First-principles data

| Formula | Symmetry | Case | Theory | Remark | Result |
|---|---|---|---|---|---|
| gas-phase reaction SiH3(SiCl3) → SiH3 + SiCl3 | - | - | PBE0-D3(BJ) | - | Si-Si distance to the leaving ligand in the reactant 2.329 Å; overall Wiberg-Mayer bond order between the leaving ligand and the rest of the complex 0.91; relaxed force constant of the dissociating bond 176 N/m; Bader charge of the leaving ligand in the reactant -0.51 e; electronic bond dissociation energy without fragment relaxation 321 kJ mol⁻¹ |
| amorphous InGaZnO_x (In/Ga/Zn molar ratio 4/2/3) | - | O atom (of a hydroxyl; neighbours Ga at 1.87 Å (which has 4 O), Zn at 1.96 Å (4 O); H at 0.999 Å; 1.0 Å from the defect) at interstitial H (charge -1; as a hydroxyl; nearest metals Ga at 2.4 Å, Zn at 2.6 Å, Zn at 2.8 Å, In at 2.9 Å and Ga at 3.0 Å) | r²SCAN | not checked against measurements; a learned potential made the glass; metals trap two of the electrons, and in HSE06 such forms are almost never as stable as charge +1; without the cell's charged background, about 0.2 eV higher per unit of positive charge; with the core hole its sign may differ | initial-state O 1s core-level binding energy shift relative to the O average in the defect-free film 1.11 eV; defect-induced initial-state shift in the O 1s binding energy of the same atom 1.53 eV |
| SOCl₂ on hydroxylated α-cristobalite SiO₂(101) with 4.9 Q3 silanols per nm² | - | molecularly adsorbed at 0.61 per nm² | rev-vdW-DF2//r2SCAN+rVV10 | the same calculation in r2SCAN+rVV10 missed its lab check | adsorption energy, negative when adsorption is favourable -0.44 eV |
| dissociative electron capture by gaseous PO₂ to give PO + O⁻ | - | - | CCSD(T)//ωB97X-D3(BJ) | not checked against measurements | thermodynamic energy threshold E_thr at 0 K 3.71 eV |
| gas-phase electron-impact dissociative ionization e + CFCl₂I → CCl₂I⁺ + F + 2e | - | - | ωB97M-V//ωB97X-D3(BJ) | - | thermodynamic energy threshold E_thr at 0 K 12.24 eV |
| Si(100)-(2×1), with one Cl on each dimer atom | - | reaction Mo(CO)6 → Mo(CO)5* + CO, 1.18 nm² cell | HSE06-D3(BJ)//r2SCAN+rVV10 | not checked against measurements | E(adsorbed products) − E(separated reactants) 0.71 eV; reaction energy including product desorption, relative to the separated reactants 0.87 eV; ΔE_des (gaseous product) 0.16 eV |
| clean (0001) surface of ruthenium | - | band of the C-N stretch of NH bonded to C and Ru (mixed with the bend of CH bonded to two C and Ru; one mode per cell) at the reacting site after the step aniline → NHPh* + H* (aniline dissociates at a bond to H), 1.0 nm² supercell | rev-vdW-DF2 | the product may have lower forms | mean length of the bonds involved in the stretch 1.369 Å |
| O-site N dopant in amorphous InGaZnO (In/Ga/Zn = 10/1/1) | - | at an O site with original In–O bond lengths of 2.09, 2.15, 2.26 and 2.42 Å | HISS | a learned potential made the glass; not checked against measurements, and a related check on crystals missed; a single hole may be bound too weakly; one site in one model; includes a lasting rearrangement of the glass | (+/0) CTL below the CBM 0.52 eV; (+/0) CTL above the VBM 2.46 eV |
| initially bare monoclinic HfO2(-111), after replacing 10.7 O per nm² by S | - | 1.31 nm² cell | r2SCAN+rVV10 | a rebuilt layer, which a real surface needn't reach | Bader charge state (average net charge) of newly added S attached to 3 Hf -1.12 e; average S–Hf distance for added S with 3 bonded Hf neighbours 2.558 Å |
| a-InGaZnO₄ at a low density of 4.75 g/cm³ | - | O atom (bonded to 1 In and 2 Zn; 2.84 Å from the defect) at an O vacancy holding two H (charge +2; as one H on metal and a hydroxyl; the missing O was bonded to 1 Ga and 2 Zn; nearest metals Ga at 1.8 Å, Zn at 2.5 Å, Zn at 2.8 Å, In at 3.1 Å and Ga at 3.7 Å) | HSE06 on r2SCAN geometries | such values missed their lab check; a learned potential made the glass | oxygen-17 quadrupolar coupling C_Q 5.07 MHz |
| copper (110) surface, bare before adsorption, with 5.6 × 10¹⁴ N atoms/cm² adsorbed | - | reaction 1/2 N2(g) → N(surface), surface unit cell of 0.72 nm² | rev-vdW-DF2//r2SCAN+rVV10 | r2SCAN+rVV10 missed its lab check; a rebuilt layer, which a real surface needn't reach | coverage-averaged reaction energy, 0 → this coverage 0.59 eV; coverage-averaged reaction energy, 2.8 nm⁻² → this coverage 0.36 eV |
| one Ta atom on free-standing monolayer 1H-MoSe2 with one Mo vacancy | - | - | rev-vdW-DF2 on r2SCAN+rVV10 geometries | the same calculation in r2SCAN+rVV10 missed its lab check | E_ads at the most favorable site, referenced to the isolated atom, positive for binding 14.28 eV; energy of the lowest-energy site referenced to the adatom on the pristine sheet -11.95 eV |
| surface reaction Hf(HN(CH₃)₂)(NH)(ads) → Hf(NH)(ads) + HN(CH₃)₂(ads) on HfN(100), Hf/N-terminated | - | - | RPBE//rev-vdW-DF2 | this method puts whole depositions too far uphill; the program warned about an electronic state | Δ_rE for separately adsorbed species 0.44 eV |
| electron-induced dipolar dissociation of gaseous Rh(SiH₃)(CO) into Rh(CO)⁺ and SiH₃⁻ | - | - | PBE0-D3(BJ)//ωB97X-D3(BJ) | not checked against measurements | thermodynamic energy threshold E_thr at 0 K 9.29 eV |
| the gas-phase dissociative ionization e⁻ + SnH2Br2 → SnHBr2 + H⁺ + 2 e⁻ | - | - | CCSD(T)//ωB97X-D3(BJ) | not checked against measurements | thermodynamic energy threshold E_thr at 0 K 16.62 eV |
| a free-standing (110) film of 5 cation layers cut from cubic (fluorite, Fm-3m) CeO2 | - | bare | LDA on r2SCAN+rVV10 geometries | not checked against measurements | surface energy (mean of both faces) 1.4 J/m2; energy relative to the bulk cubic (fluorite, Fm-3m) phase 706.7 meV per cation; absolute difference in E_vac between the top and bottom surfaces 0.00 eV |
| Se on Sn's site in free-standing monolayer SnSe (puckered) | - | - | rev-vdW-DF2 | the same atoms are lower as another defect; an unsure charge correction; such values missed their lab check | (0/2-) CTL above the VBM 0.25 eV; (0/2-) CTL below the CBM 0.76 eV; ε(0/-2) − E_vac -4.28 eV |
| solution-phase reaction HF + Si(OH)₂(OSiH₃)(CH₂CH₂CH₂NH₂) → SiF(OH)₂(CH₂CH₂CH₂NH₂) + SiH₃(OH) (solvent: water) | - | in pure water, 1 M undissociated molecules, continuum solvation only | DLPNO-CCSD(T)/CBS//B3LYP-D4 plus ωB97M-V/SMD solvation | checked against only a few measurements; the continuum hydrates HF too weakly | Gibbs free energy change for the reaction at 25 °C -24.0 kJ mol⁻¹ |
| 3C-SiC | F4̄3m, no. 216 | Br-for-C substitution | r2SCAN with HSE06 band edges | an unsure finite-size correction | ZPL position for hole capture by a center of charge +2 1.42 eV; lattice relaxation energy for hole capture by the +2 charge state 0.13 eV; mean phonon energy ħω for hole capture at q = +2 78 meV; lower bound on the electron–phonon coupling strength (Huang–Rhys S) for hole capture at defect charge +2 1.7; crossing-point barrier for nonradiative multiphonon hole capture by the center in charge state +2 3.13 eV; emission bandwidth at 300 K for hole capture by a center of charge +2 0.25 eV |
| NiAl intermetallic | Pm3̄m, no. 221 | stretched along [111], otherwise unconstrained | r²SCAN | - | transverse strain ε_⊥ orthogonal to [11̄0] and the load under an applied tensile strain of 1% -0.2 %; transverse strain ε_⊥ orthogonal to [11̄0] and the load under an applied tensile strain of 2.5% -0.5 %; transverse strain ε_⊥ orthogonal to [11̄0] and the load under an applied tensile strain of 5% -1.0 %; transverse strain ε_⊥ orthogonal to [11̄0] and the load under an applied tensile strain of 7.5% -1.4 %; transverse strain ε_⊥ orthogonal to [11̄0] and the load under an applied tensile strain of 10% -1.9 %; transverse strain ε_⊥ orthogonal to [11̄0] and the load under an applied tensile strain of 12.5% -2.4 % |
| Cu3Al | Pmmn | stoichiometric crystal, with the a axis shorter than b | r2SCAN + transition-state theory with r2SCAN vibrations | this method missed its lab check on diffusion in compounds; leaves out a mechanism that could be faster; a lower path may exist | diffusion activation energy Q of Al along [100] for net transport, not tracer diffusion, at 300 °C 2.22 eV; log₁₀ of the a-axis Al diffusivity for net mass transport (not the tracer diffusivity) in cm²/s at 100 °C -31.4; log₁₀ of the a-axis Al diffusivity for net mass transport (not the tracer diffusivity) in cm²/s at 300 °C -21.0; log₁₀ of the a-axis Al diffusivity for net mass transport (not the tracer diffusivity) in cm²/s at 400 °C -18.1; pre-exponential factor of the net-transport (not tracer) diffusion coefficient of Al along a 0.04 cm²/s; a-axis diffusion activation volume of Al for net transport, not tracer diffusion 0.89 atomic volumes |
| a Si dangling bond (backed by two Si and one O) near the interface of HfO2/SiO2 on Si(001) | - | 0.6 Å into the Si from interface 1, the upper (001) face of Si against SiO2, total charge 0, reaction: Si-Cl + H2O → Si-OH + HCl | r²SCAN | one path at one site in one model; the bonds that change differ from those named; only H's modes are counted, with one too many at the saddle; not checked against measurements | zero-point energy correction to the forward activation energy, with hydrogen -0.117 eV; zero-point energy correction to the forward activation energy, with deuterium -0.083 eV; ZPVE correction to the reverse reaction barrier with H 0.001 eV; zero-point correction to the reverse barrier with deuterium 0.000 eV; reaction-energy shift from zero-point motion for ¹H -0.118 eV; ZPE(final state) − ZPE(initial state), D isotope -0.083 eV |
| C | Fd-3m | Cl on C's site, charge -1, 2 unpaired electrons | HSE06 (partly with r2SCAN force constants) + T-matrix | not checked against measurements; leaves out scattering by the defect's spin or reorientation; from a small supercell, whose images affect the defect strongly | resonant frequency of phonon–defect scattering 9.1 THz |
| gaseous ZrCp2Cl⁻ | - | singlet, anion of: chlorobis(cyclopentadienyl)zirconium | ωB97M-V//ωB97X-D3(BJ) | a ground state's spin is unsure | triplet energy relative to the singlet (without ZPE) 0.08 eV |